Computed values

When orthorhombic CuPdLa2Si4 (Amm2) is calculated with r²SCAN, the formation energy is -0.8 eV per atom.
When Rb3KZn2Pb2 (Pm) (-1.5% biaxial strain in the (001) plane) is calculated with r²SCAN, the a is 6.803 Å, the b-axis lattice constant is 6.588 Å, the c-axis length is 7.321 Å, the crystallographic density D_x is 4.456 g/cc, the avg. NN distance r_NN is 3.230 Å and the shortest bond length from Zn to its first coordination sphere is 2.654 Å.
We ran M08-HX on orthorhombic Na2SiSe3 (Cmc2_1) (+1% biaxial strain in the (001) plane) and found that its calculated bandgap is 5.0 eV.
We ran HSE on rock-salt CaO (Fm-3m) (-2.4% biaxial strain in the (110) plane) and found that its calculated lowest direct bandgap is 5.601 eV, its m_h* (harmonic average over directions) is 0.849 m_e and its ⟨σ_∥⟩ (tension positive) is -6.444 GPa. Experiment gives unstrained CaO (NaCl structure, Fm-3m) a smallest direct gap of 6.88 eV (2 K, at X).
We ran GGA-PBEsol on trigonal W2AlNaO8 (P-3m1) (on the lattice of InAlW2O8) and found that its calculated lowest direct bandgap is 4.548 eV.
When monoclinic GaIn3P3Sb (Cm) is calculated with revTPSS, the calculated bandgap is 0.0 eV.
When InHBr2 (I4/mcm) is calculated with r²SCAN, the average volume per atom is 27 Å³/atom.
When tetragonal AlCo5Si4 (P4/mmm) is calculated with r²SCAN, the crystallographic density D_x is 6.759 g/cc, the avg. NN distance r_NN is 2.369 Å, the a is 2.772 Å, the c-axis length is 13.88 Å and the mean first-shell distance at the Co site is 2.527 Å.